Simulation summary

With DFT-r2SCAN, we obtain for an O atom (bonded to 2 In and 1 Ga; 3.80 Å from the defect) at interstitial H (charge +1; as a hydroxyl; nearest metals Ga at 2.3 Å, Zn at 2.4 Å, Zn at 2.5 Å, Ga at 2.6 Å and Zn at 3.2 Å) in amorphous InGaZnO4 (cooled at 3 K/ps) (remark: not checked against measurements; a learned potential made the glass; without the cell's charged background, about 0.2 eV higher per unit of positive charge; with the core hole its sign may differ) an initial-state contribution to the O 1s binding energy shift from the average over O atoms in the defect-free film of -0.41 eV and an initial-state oxygen 1s core-electron binding energy minus that of the same atom without the defect of -0.04 eV.